Calculated properties

Task: estimate the LDA result for Sn2GeTe3 (P-3m1).
Answer: atomic volume 28 A^3/atom

Task: estimate the r2SCAN+rVV10 result for ordered PtIn1.5Ga0.5 (P-4m2) (+2% uniaxial deformation along [100]).
Answer: DOS within ~0.2 eV of EF 0.386 states/eV per atom

Q: What does r2SCAN give for GaOsBa2O6 (Fm-3m) (remark: not the ground state; doubtful)?
A: The hole effective mass (harmonic mean over directions) is 1.842 m_0.

Q: What does PBEsol give for zinc pyroarsenate (C2/m)?
A: The mean distance between the zinc site and the 4 closest atoms is 2.058 Å.

Task: estimate the PBEsol result for Ni3PdGeSi (Pmma).
Answer: computed band gap 0.0 eV

Task: estimate the r2SCAN result for Ca2Y2CAs2 (P-6m2) (remark: doubtful: the gap is so narrow that the bands may be crossed or inverted).
Answer: computed Eg (direct) 0.641 eV

Q: What does HSE06@PBE give for Nb2LiNaO6 (R3)?
A: The computed Eg (direct) is 5.095 eV.

Task: estimate the PBEsol result for CrCoTe4 (P21/c) (remark: doubtful).
Answer: D_calc 8.163 g/cm3, average nearest-neighbor distance 2.583 Å, lattice parameter a 6.322 Å, unit cell dimension b 6.314 Å, unit cell dimension c 6.333 Å and β (conventional cell) 90.77 degrees

Task: estimate the RPBE result for Sn2HfTiO6 (I4mm) (remark: doubtful: it includes the strain energy of another functional's geometry).
Answer: E_form -2.2 eV/atom

Task: estimate the LDA result for GeSiO4 (F-43m).
Answer: CBM effective mass 0.53 m_0

Task: estimate the PBEsol result for Ti2PbBaO6 (Pmm2) (+2% strain along [001], no Poisson relaxation).
Answer: strain-induced change in total energy 1.041 meV atom⁻¹ and σ (uniaxial, tension positive) 1.398 GPa

Task: estimate the PBE result for ordered CdS0.75Se0.25 (P-43m) (+2% uniaxial deformation along [110]).
Answer: atomic volume 27 A^3/atom

Task: estimate the PBE+D3(BJ) result for ordered BeI1.25Br0.75 (P1) (at 1.5 GPa).
Answer: CBM effective mass 0.48 m_0

Task: estimate the PBEsol result for HfTaSi (Amm2) (-1.5% uniaxial strain along [010]).
Answer: DOS within ~0.2 eV of EF 0.690 states/eV per atom

Q: What does PET-OMat-S (machine-learned potential) give for VLaN2 (P4/mmm) (remark: not the ground state)?
A: The VRH shear modulus G is 71.45 GPa, the Young's modulus (Voigt–Reuss–Hill average) is 184.2 GPa, the elastic modulus C11 is 205.5 GPa, the elastic modulus C12 is 101.9 GPa, the elastic modulus C13 is 106.8 GPa and the elastic modulus C33 is 281.7 GPa.

Task: estimate the r2SCAN result for GaInSc2O6 (R3).
Answer: atomic volume 12 A^3/atom